Computed values

| formula | symmetry | case | theory | remark | result |
|---|---|---|---|---|---|
| clean AlAs(110) | - | band of the rock of CH3 bonded to C (the 2nd highest in wavenumber of 3 such; 2 modes per cell) at the reacting site after the step AsH2C(CH3)3(g) → AsHC(CH3)3* + H* (at two bonded surface atoms (bare Al and bare As)), 1.4 nm² cell | rev-vdW-DF2 | not checked against measurements; the product may have lower forms | per-cell infrared absorption intensity for light polarized normal to the surface 1.0 km/mol |
| Ti-alloyed polar Pca2₁ Hf0.25Zr0.75O2 with Ti on 6.25% of cation sites | - | zero stress, single Zr23Hf7Ti2O64 SQS, single domain, axis 1 ∥ long axis, axis 3 ∥ P (fluorite reference) | PBEsol | not checked against measurements | stress-form piezoelectric constant (e33) -1.79 C/m2; stress-form piezoelectric constant (e31) -2.37 C/m2; stress-form piezoelectric constant (e32) -2.11 C/m2; stress-form piezoelectric constant (e15) -0.44 C/m2; stress-form piezoelectric constant (e24) 0.75 C/m2 |
| the reaction Ir(acac)(CO)2* → Ir(CO)2* + acac* on Ir(111) precovered with 5.6 CO per nm² | - | 1.61 nm² cell, acac: acetylacetonate | RPBE//rev-vdW-DF2 | DFT didn't follow the whole path | energy of the activated complex relative to the reactant in the gas phase 2.22 eV |
| clean Ge(100)-p(2×2) with buckled dimers | - | band of the rock of CH3 bonded to N (mixed with the rock of CH3 bonded to C; N-C stretch of CH2 bonded to C and N; the higher in wavenumber of 2 such; 6 modes per cell) at the reacting site after the step Hf(NEtMe)4 → Hf(NEtMe)3* + NEtMe*, cell area 1.3 nm² | r²SCAN+rVV10 | the product may have lower forms | intensity-weighted mean harmonic frequency 1170 1/cm; harmonic frequency of the deuterated isotopologue (D replacing H) 1075 1/cm |
| O-site Cl dopant in a-InGaZnO4 (270 K/ps quench) | - | oxygen position formerly bound to one gallium (1.82 Å) and two indium atoms (2.14, 2.32 Å) | HSE06 (relaxed in HSE06) | a learned potential made the glass; not checked against measurements; one site in one model; includes a lasting rearrangement of the glass | reaction energy E_r for occupying the vacant O site from ½Cl2 (charge state going from 0 to +1, electron chemical potential at the CBM, negative if downhill) -1.66 eV; reaction energy E_r for occupying the vacant O site from ½Cl2 (charge state going from +2 to +1, electron chemical potential at the CBM, negative if downhill) -1.61 eV |
| HfZrO4 | Pc | Ag on Hf's site, polar orthorhombic phase, Hf and Zr in alternate (001) planes, charge -2, spin 1/2, about C1 symmetry, nucleus: O with 2 Zr at 2.12 to 2.19 Å, 1 Hf at 2.19 Å and 1 Ag at 2.21 Å, 2.21 Å from the atom with the most spin | r²SCAN on HSE06 geometries | - | Voronoi atomic spin population ρ 0.097 electrons |
| amorphous Ga-Zn oxide (Ga:Zn = 5:1) | - | O atom (bonded to 2 Ga and 1 Zn; 3.75 Å from the defect) at an O vacancy (charge 0; the missing O was bonded to 3 Ga; nearest metals Ga at 1.5 Å, Ga at 1.8 Å, Ga at 2.4 Å, Zn at 3.2 Å and Ga at 3.5 Å) | r2SCAN | not checked against measurements; a learned potential made the glass; with the core hole its sign may differ | initial-state ΔBE(O 1s) vs. the O mean in the defect-free film 0.28 eV; O 1s BE shift (initial state only, same atom, defective minus pristine) 0.37 eV |
| clean (111) surface of aluminum | - | Ga atom (in C2H6Ga; bonded to 2 C, and to 3 Al of the surface) of the adsorbed product of the step GaMe3 → GaMe2* + Me*, adsorption density 0.91 nm⁻² | PBEsol ΔSCF on r²SCAN+rVV10 geometries | not checked against measurements; the product may have lower forms | work-function-corrected Ga 2p3/2 core-level shift relative to Ga bonded to 3 C in gaseous GaMe3 (adsorbate-free surface Φ added) -2.73 eV |
| amorphous HfO2 on amorphous InGaZnO4 | - | Ga atom (bonded to 3 O at 1.83 to 1.94 Å and 1 In at 2.64 Å; 2.3 Å from the defect's centre; 6.8 Å into the amorphous InGaZnO4 from the other interface) at an O vacancy with added 2 H (charge +2; 5.1 Å into the amorphous InGaZnO4 from the interface) in a stack | HSE06 ΔSCF | atoms' shifts narrowly missed their lab check; one small model of the interface; includes a wider rearrangement of the stack; the passivant doesn't stay bonded at the defect | defect-induced shift in the Ga 2p binding energy of the same atom 0.27 eV |
| amorphous indium zinc oxide with an atomic In:Zn ratio of 1:1 | - | O atom (bonded to 2 In and 3 Zn; 3.11 Å from the defect) at an O vacancy with one H 4.2 Å away (charge +1; as H on metal; the missing O was bonded to 3 In and 1 Zn; the metals nearest to the vacant site are In at 2.0 Å, In at 2.3 Å, In at 2.5 Å, Zn at 2.6 Å and Zn at 2.6 Å) | LAK on r²SCAN geometries | such values missed their lab check; a learned potential made the glass | NQCC C_Q for ¹⁷O 0.70 MHz |
| anatase (TiO2) | - | N_O-Mg_Ti, charge 0, spin 1/2, about Cs symmetry, nucleus: N with 1 O at 1.36 Å and 2 Ti at 1.95 to 2.02 Å, part of the defect and with the most spin | HSE06 | the sign means little, as η is near 1 | C_Q(¹⁴N) -4.83 MHz; asymmetry parameter η 0.96 |
| substitutional Cu on Al sites at the RuAl(110)/O-terminated α-quartz SiO2(0001) coincidence interface | - | areal solute density 1/1.26 nm⁻², commensurate 10:6 surface cells, θ = 0°, ε(SiO2) = 1.1%, -1% | r2SCAN | this method missed its lab check; an idealized interface, with no sites tried inside the SiO2; the partner has distorted; may not be fully relaxed; the host has moments that may be an artifact; the interface was relaxed in a higher electronic state; the conductor would break within itself first; the fracture surfaces are metastable; the bare oxygen-rich face may have a lower form | Rice-Wang embrittlement energy per solute atom, signed negative for embrittlers and positive for cohesion enhancers, solute ending up on the RuAl fracture surface -0.61 eV; areal change in work of separation caused by the solute (negative if embrittling), solute on the RuAl fracture surface -0.08 J/m2 |
| amorphous oxide with a metal composition of In:Ga:Zn = 1:1:4 | - | O atom (bonded to 1 In, 1 Ga and 1 Zn at 1.81 to 2.17 Å), defect-free quenched configuration #5 | HSE06 on r²SCAN geometries | such values missed their lab check; a learned potential made the glass | NQCC C_Q for ¹⁷O 4.87 MHz |
| reaction Si2H6* + Cl* → SiH3SiH2* + HCl* on Ni-terminated δ-Ni2Si(100) (axes b < a < c) precovered with 5.7 Cl per nm² | - | surface cell area 1.05 nm² | RPBE//rev-vdW-DF2 | the layer rearranges into a higher form than its reference, and a lower one may exist; it may split as it lands | activation energy relative to the separately adsorbed reactants 1.54 eV |
| amorphous oxide with a metal composition of In:Ga:Zn = 2:1:3 | - | O atom (bonded to 4 Zn; 3.16 Å from the defect) at an O vacancy (charge +2; the missing O was bonded to 1 Ga and 3 Zn; nearest metals Zn at 2.3 Å, Zn at 2.4 Å, Zn at 2.6 Å, Ga at 3.0 Å and Zn at 3.4 Å) | r2SCAN | such values missed their lab check; a learned potential made the glass | NQCC C_Q for ¹⁷O -3.35 MHz; electric field gradient asymmetry parameter 0.32 |
| trigonal Nb2N | P-31m, no. 162 | diffusion of interstitial tungsten | PBEsol on r²SCAN geometries | not checked against measurements; a lower path may be missing | E_m in the (001) plane 2.13 eV; upper bound on the migration barrier for three-dimensional diffusion 2.29 eV |